{"compound": "Mg2Ni3B", "space_group": "R-3m", "system": "gold atom occupying a nickel lattice site, site fraction 1/12", "method": "GGA-PBEsol", "electronic DOS in a window of about ±0.4 eV centered on the Fermi energy [states/eV per atom]": 0.447}
{"compound": "AlB2-type ScB2", "system": "fluorine atom occupying a boron lattice site, site fraction 1/16", "method": "mBEEF", "remark": "doubtful: it includes the strain energy of another functional's geometry", "ΔE_sub [eV]": -0.12}
{"compound": "SrPt2Zn3", "space_group": "P6/mmm", "system": "lanthanum atom occupying a strontium lattice site, site fraction 1/6", "method": "HSE", "ΔE_sub [eV]": -0.72}
{"compound": "SrPd2Si2", "space_group": "I4/mmm", "method": "GGA-PBEsol", "heat of formation [eV per atom]": -0.80}
{"compound": "KN3", "space_group": "R-3m", "system": "(11-20) facet, film 6.2 angstroms in thickness", "method": "r2SCAN+rVV10", "conduction band minimum below the vacuum level [eV]": 0.64}
{"compound": "CaMg2Cu4", "system": "(100) film, thickness: approx. 8 Å, indexing: ordered cell, substitution: Ag for outermost Cu", "method": "HSE", "remark": "doubtful", "electronic DOS in a window of about ±0.2 eV centered on the Fermi energy [states/eV per atom]": 0.234}
{"compound": "SrO2", "space_group": "Cmcm", "method": "HSE", "calculated widest band gap in the vicinity of the Fermi level [eV]": 4.449, "calculated HOMO-LUMO energy gap ΔEHL [eV]": 4.449}
{"compound": "ScAlN2", "space_group": "Pmc2_1", "method": "r²SCAN", "remark": "doubtful: it relaxed to a cell whose proportions differ from the given one's by over 8%", "incompressibility [GPa]": 159}
{"compound": "SrZn2AlSi", "space_group": "I4mm", "system": "(100) facet, film 10.6 angstroms in thickness", "method": "HSE12s", "electronic DOS in a window of about ±0.2 eV centered on the Fermi energy [states/eV per atom]": 0.246}
{"compound": "SrV2O6", "space_group": "C2/m", "system": "(010) facet, film 7.3 angstroms in thickness", "method": "PBEsol+U", "remark": "doubtful: it includes the strain energy of another functional's geometry", "E_surf [J/m2]": 0.57}
{"compound": "MgCuVO4", "space_group": "Cmcm", "system": "chlorine atom occupying an oxygen lattice site (4-fold site), site fraction 1/16", "method": "GGA-PBEsol", "ΔE_sub [eV]": 2.91}
{"compound": "NbOBrI2", "space_group": "C2", "system": "Sn substituting for Nb, 25% Sn", "method": "HSE06+D3(BJ)", "calculated widest band gap in the vicinity of the Fermi level [eV]": 1.310, "calculated HOMO-LUMO energy gap ΔEHL [eV]": 0.000}